crystal  space group  system  functional  remark  energy of formation [eV per atom]
TaCo5  C2/m  -  DFT-r2SCAN  -  0.00
Ta8Ni3Pt  I4/m  -  DFT-PBEsol  -  -0.29
HgPb4S5  R-3m  -  vdW-DF-cx  -  -0.65
Hf5Fe4Al  P4/mmm  -  DFT-HSE06  doubtful: it includes the strain energy of another functional's geometry  0.01
CoPd2IrGe8  C2  -  AM05  doubtful: it includes the strain energy of another functional's geometry  -0.28
Sc4Ag2MgAl  R-3m  -  DFT-HSE06  doubtful: it includes the strain energy of another functional's geometry  -0.27
La3FeGaS7  P6_3  FM spin arrangement  DFT-PBEsol  -  -1.62
AuGa  P2_1/m  -  DFT (LDA)  doubtful: it includes the strain energy of another functional's geometry  -0.19
CaBi2ZrO6  P-6m2  -  SevenNet-l3i5 (machine-learned potential)  -  -2.01
Mg3Cd2ZnTe6  P-4m2  -  DFT-PBEsol  -  -0.59
Nb5Al3C  P63/mcm  -  DFT-PBEsol  -  -0.40
TaPd6Bi  P4/mmm  -  SevenNet-0 (machine-learned potential)  -  -0.38
Na2AuGaF6  C2/m  -  DFT-HSE06  doubtful: it includes the strain energy of another functional's geometry  -2.39
Co3Si2  R-3m  -  DFT-r2SCAN  doubtful: it includes the strain energy of another functional's geometry  -0.25
TiVHf2S8  P-3m1  -  PET-OMat-S (machine-learned potential)  doubtful: it includes the strain energy of another functional's geometry  -1.27
In2Zn2O5  P-3m1  -  AM05  doubtful: it includes the strain energy of another functional's geometry  -1.36
LaAsSb  P4/nmm  -  PET-OMat-S (machine-learned potential)  -  -0.90
Ge6SSeTe4  P-3m1  -  DFT-r2SCAN  -  -0.02
Sc2Te  P6_3mc  -  SCAN  doubtful: it includes the strain energy of another functional's geometry  -0.65
YCuZnIn2  I4mm  -  PET-OMat-S (machine-learned potential)  -  -0.30
In2Al2STe3  P3m1  -  vdW-DF-cx  doubtful: it includes the strain energy of another functional's geometry  -0.38
Cs2CuIrBr6  Fm-3m  -  DFT-r2SCAN  -  -1.12
SrPb3Po4  Pm-3m  -  vdW-DF-C09  -  -0.58
Ga7P2As3Sb2  Cm  -  r²SCAN-L  -  -0.35